Calculated properties

- potassium manganese iron fluoride K2MnFeF7 (Imma): PBE+U magnetic moment per atom 0.00 μ_B/atom
- barium vanadium oxide Ba3V2O6 (I4/mmm): DFT (r2SCAN) magnetic moment per atom 0.33 μ_B/atom
- intermetallic Nb2VMn3 (P63/mmc), parallel (FM) spin order: rVV10 (remark: doubtful) magnetic moment per atom 0.35 μ_B/atom
- copper manganese gallium sulfide CuMnGaS3 (P1), 90° spin spiral: PBEsol+U magnetic moment per atom 0.00 μ_B/atom
- intermetallic HfCoNi4 (F-43m): DFT (r2SCAN) magnetic moment per atom 0.42 μ_B/atom
- ruthenium iron zinc carbide RuFe2ZnC (P4/mmm), at a pressure of 5 GPa: TM magnetic moment per atom 0.79 μ_B/atom
- CuGeO3 (R3c): LDA+SOC magnetic moment per atom 0.20 μ_B/atom
- plutonium silicide Pu3Si2 (P4/mbm): PBEsol+SOC magnetic moment per atom 2.92 μ_B/atom
- intermetallic VCo4Ga3 (Cmcm), at a pressure of 5 GPa: DFT (PBEsol) magnetic moment per atom 0.25 μ_B/atom
- intermetallic Hf4Ru3Co (Pmmm), +1% biaxial strain parallel to (001): DFT (PBEsol) magnetic moment per atom 0.07 μ_B/atom
- Hg2CrAl3O8 (R-3m): hybrid DFT (HSE06) magnetic moment per atom 0.21 μ_B/atom
- intermetallic CoAl4Ni2Cu (P4mm): DFT (PBEsol) magnetic moment per atom 0.06 μ_B/atom
- intermetallic Co3Ni (I4/mmm): DFT-LDA magnetic moment per atom 1.36 μ_B/atom
- intermetallic Fe2Pt6CuAg (Cm): DFT-LDA magnetic moment per atom 0.76 μ_B/atom
- hafnium titanium vanadium oxide Hf2TiVO8 (Pmm2): LDA+U magnetic moment per atom 0.08 μ_B/atom
- CsCl-type PuSe: DFT (PBEsol) magnetic moment per atom 2.95 μ_B/atom
- Cs2FeBrF6 (I4/mmm), +2.4% uniaxial strain along [110], other dimensions held: rMS-RPBEl magnetic moment per atom 0.30 μ_B/atom
- iron boride FeB (Cmcm), under uniaxial strain of +0.5% in the [010] direction: TPSS magnetic moment per atom 0.73 μ_B/atom; vs experiment: unstrained FeB (Pnma): saturation moment per atom = 0.56 μB (extrapolated to 0 K)
- CrW2Te4Se2 (P3m1), AFM stacking of FM (0001) layers: r2SCAN+rVV10 magnetic moment per atom 0.00 μ_B/atom
- lanthanum iridium cobalt oxide LaIrCoO6 (P312), at a pressure of 2 GPa: hybrid DFT (HSE06) magnetic moment per atom 0.33 μ_B/atom
- tantalum tungsten vanadium telluride Ta2WVTe8 (P3m1), (0001) plane strained biaxially by +1.6%, remaining dimensions unchanged: hybrid DFT (HSE06) (remark: doubtful: the k-mesh, or the interpolation on it, may be too coarse) magnetic moment per atom 0.17 μ_B/atom
- intermetallic V2Pd3Pt3 (Pmmm): DFT (r2SCAN) magnetic moment per atom 0.26 μ_B/atom
- MoFeGa (Imm2), spins parallel: DFT (r2SCAN) magnetic moment per atom 0.59 μ_B/atom
- Fe2Ca3O5Cl2 (I4/mmm): SCAN magnetic moment per atom 0.79 μ_B/atom
- intermetallic Mn2PtPdNi2 (P4/mmm), at a pressure of 2 GPa: DFT (r2SCAN) magnetic moment per atom 1.67 μ_B/atom
- intermetallic WMo2Co (R-3m): DFT (r2SCAN) magnetic moment per atom 0.39 μ_B/atom
- intermetallic Hf2Mn3Ir (R-3m), parallel (FM) spin order: DFT (PBEsol) magnetic moment per atom 0.33 μ_B/atom
- iron tantalum niobium oxide FeTaNbO6 (Cm), parallel (FM) spin order: hybrid DFT (HSE06) magnetic moment per atom 0.44 μ_B/atom
- manganese zinc telluride MnZn3Te4 (R3m), 120° spin spiral: LDA+U magnetic moment per atom 0.00 μ_B/atom
- intermetallic MoFeIrPb (R3m), in the MoFeIrGe lattice: DFT (r2SCAN) magnetic moment per atom 0.00 μ_B/atom
- strontium hafnium manganese oxide Sr3HfMn2O9 (P-3m1): DFT (PBEsol) magnetic moment per atom 0.00 μ_B/atom
- K2LiCrH6 (P-3m1): DFT-LDA magnetic moment per atom 0.30 μ_B/atom